compound & space group & system & functional & remark & result \\
\hline
SrCaO2 (strontium calcium oxide) & No. 123 & - & DFT-PBEsol & - & volume 15 Å³ per atom \\
BaLiTeF & P4/nmm & - & SevenNet-l3i5 (machine-learned potential) & - & elastic constant C44 19.16 GPa; Poisson's ratio (Hill average) 0.280; longitudinal speed of sound in a polycrystal 3.362 km/s; transverse speed of sound in a polycrystal 1.857 km/s; elastic Debye temperature 209.7 K \\
MgCd2O3 & Cmc21 & - & DFT-PBE & - & density 5.385 g/cm³; mean distance to the nearest neighbour 2.069 Å; lattice constant a 3.502 Å; lattice constant b 18.51 Å; lattice constant c 5.654 Å; mean distance from the Cd site to its 4 nearest neighbours 2.229 Å \\
Cd2HgF6 (cadmium mercury fluoride) & No. 164 & +3% biaxial strain in the (0001) plane, other dimensions held & HSE06@PBE & - & theoretical band gap 3.9 eV \\
In4Ga3AlN8 & Pm & - & DFT-PBE & - & hole mass (harmonic mean over directions) 0.224 m_e \\
WMoS3Te & - & 2D sheet & WC & doubtful & electron affinity 4.4 eV \\
intermetallic YCoGa5 & No. 123 & - & DFT-PBE & - & density of states within about 0.2 eV of the Fermi level 0.296 states/eV per atom \\
NaCd4P3 (sodium cadmium phosphide) & No. 166 & - & DFT-PBEsol & - & volume 22 Å³ per atom \\
HfTiO4 & Pmmm & -3.6% uniaxial strain along [100] & DFT-PBEsol & doubtful & mean electron mass 0.82 electron masses \\
vacancy-ordered double perovskite Cs2TeCl6 & Fm-3m & - & HSE06@PBE & - & theoretical smallest direct gap 3.647 eV \\
Sc2FeBiO6 (scandium iron bismuth oxide) & No. 146 & - & DFT-PBE & - & net moment 0.5 μB per atom \\
Hf2ZrGeO8 & R3m & - & DFT-PBE & - & mean electron mass 2.08 electron masses \\
Rb2TaNbS6 (rubidium tantalum niobium sulfide) & No. 225 & - & DFT-r2SCAN & - & theoretical band gap 0.0 eV \\
TaNb3O8 (tantalum niobium oxide) & No. 10 & - & DFT-r2SCAN & - & volume 12 Å³ per atom \\
ZrPtGe2 & Pmc21 & - & DFT-PBEsol & - & volume 18 Å³ per atom \\
Sc4InN5 (scandium indium nitride) & No. 71 & -0.75% biaxial strain in the (100) plane & DFT-PBEsol & - & volume 11 Å³ per atom \\
intermetallic Mg10InPb & No. 189 & - & PET-OMat-S (machine-learned potential) & without LO-TO splitting & top optical phonon 219 cm⁻¹ \\
WMoS2Te2 & No. 187 & at 6 GPa & r²SCAN+rVV10 & doubtful: the gap is so narrow that the bands may be crossed or inverted & theoretical smallest direct gap 0.417 eV \\
CdHg4S5 & R3m & -2.4% biaxial strain in the (0001) plane, other dimensions held & SevenNet-l3i5 (machine-learned potential) & - & energy relative to the unstrained cell 11.58 meV/atom; mean in-plane stress, positive in tension -3.014 GPa \\
intermetallic CoAgSn2 & No. 31 & on the lattice of CoAgGe2 & DFT-r2SCAN & - & density of states within about 0.2 eV of the Fermi level 0.308 states/eV per atom \\
CuZnPCl & - & 2D sheet, on the lattice of MnZnPCl & DFT-PBEsol & doubtful & work function 5.2 eV \\
BaSrZr2O6 & Amm2 & -0.75% uniaxial strain along [010] & DFT-PBEsol & - & energy relative to the unstrained cell 0.628 meV/atom; uniaxial stress, positive in tension -1.691 GPa \\
Zn3S2Se & No. 156 & - & DFT-PBEsol & - & mean electron mass 0.14 electron masses \\
InAlN2 (indium aluminum nitride) & No. 156 & at 10 GPa & DFT-PBEsol & - & lowest optical phonon at the zone centre (negative if imaginary) 133.7 cm⁻¹ \\
MgZnO2 (magnesium zinc oxide) & No. 123 & +1.5% biaxial strain in the (001) plane & rigid-ion Morse (force field) & without LO-TO splitting & top optical phonon 662 cm⁻¹ \\
hcp Cd & No. 194 & - & DFT-r2SCAN & without LO-TO splitting & top optical phonon 95 cm⁻¹ \\
WNbS3Se & - & sheet, +1.5% uniaxial strain in its plane, at right angles to a shortest lattice vector & DFT-PBE & - & transverse strain in the plane -0.361 % \\
anhydrite (CaSO4) & - & +1.6% uniaxial strain along [100] & DFT-PBEsol & - & mean electron mass 0.53 electron masses \\
Ca2PbF6 (calcium lead fluoride) & No. 164 & - & SevenNet-0 (machine-learned potential) & - & volume 15 Å³ per atom \\
intermetallic Li2AuBi & No. 216 & - & PET-MAD-S 1.6 (machine-learned potential) & without LO-TO splitting & top optical phonon 277 cm⁻¹ \\
RbPbI2Br & No. 123 & at 1 GPa & PET-OMAD-S (machine-learned potential) & - & lowest optical phonon at the zone centre (negative if imaginary) -30.41 cm⁻¹ \\
AuBr (gold bromide) & - & 2D sheet, +1.5% uniaxial strain in its plane, at right angles to a shortest lattice vector & DFT-PBEsol & - & ionization potential 5.3 eV \\